First-principles data

compound; space group; case; method; remark; electron affinity [eV]
tetragonal tantalum mononitride (TaN); I41md; (1 1 0) face, thickness t = 17.4 Å; MS0; -; 2.61
orthorhombic Hg4ZnSe4Te(1 0 0) surface; Imm2; thickness t = 8.6 Å; PBEsol; -; 4.65
monoclinic MgV2Cl6; C2/m; two-dimensional structure, number of layers: 1; LDA; not the ground state; 3.61
tetragonal MgCuP(0 0 1) surface; P4/nmm; thickness t = 12.2 Å; sX-LDA; -; 3.08
monoclinic ZrSnSe4; P21/m; two-dimensional structure, number of layers: 1; HSE06+D3; -; 5.03
rhombohedral ScIn3GaN5(11-20) surface; R3m; thickness t = 3.4 Å; AM05; -; 3.00
silicon carbide (SiC); -; P-for-Si substitution (P_{Si}) in a sheet, doped with 2.78% phosphorus; TASK; -; 2.10
rhombohedral MgTiN2(11-20) surface; R-3m; thickness t = 4.5 Å; HSE06; -; 3.28
tetragonal lithia (Li2O); P42/mnm; (0 0 1) face, thickness t = 13.8 Å; rev-vdW-DF2; -; 2.08
SnSeTe; Pnma; (010) surface, 6.0 Å film; rev-vdW-DF2; -; 4.76
monoclinic InGa3N2As2(0 1 0) surface; Cm; thickness t = 5.4 Å; r2SCAN+D3(BJ); -; 4.50
monoclinic Mg2Cd2S3Se(0 1 0) surface; Cm; thickness t = 8.2 Å; r2SCAN+D3(BJ)-ATM; -; 3.57
rhombohedral LuBiO3(11-20) surface; R3c; thickness t = 5.9 Å; r2SCAN+D4; -; 1.78
Mg2Si; Fm-3m; (111) surface, 3.7 Å film; r2SCAN; -; 2.50
Li2SrGeS4; I-42m; (100) surface, 13.0 Å film; HSE06; -; 3.75
tetragonal MgCdS2(1 0 0) surface; P-4m2; thickness t = 14.2 Å; HISS; -; 3.50
monoclinic ZrS2I2; C2/m; two-dimensional structure, number of layers: 4; HISS+SOC; -; 4.32
monoclinic B5As3Sb2(1 0 0) surface; C2; thickness t = 11.7 Å; r2SCAN; -; 5.05
tetragonal Al3AsSb2(1 0 0) surface; I-4m2; thickness t = 10.6 Å; r2SCAN; -; 4.31
monoclinic W3Mo2S7Se3; Cm; two-dimensional structure, number of layers: 2; HSE06+D3(BJ); doubtful; 3.64
monoclinic scandium(III) telluride (Sc2Te3); C2/m; (0 1 0) face, thickness t = 6.1 Å; r2SCAN+SOC; -; 4.14
cubic NaBaHgBi(1 1 0) surface; F-43m; thickness t = 14.1 Å; PBEsol+D3(BJ); -; 3.06
ScInS3; -; Y-for-Sc substitution (Y_{Sc}) in a sheet, 1 of 4 replaced; HSE06; doubtful; 4.02
monoclinic Sn2BiSbSe5(0 1 0) surface; Cm; thickness t = 11.7 Å; rVV10; -; 3.95